Computed values

SrYAgF6 (strontium yttrium silver fluoride) (space group P-31c, no. 163) was studied in r2SCAN meta-GGA, where its electron mass (in the ab plane) equals 0.63 m_e and its electron mass (along c) equals 0.69 m_e.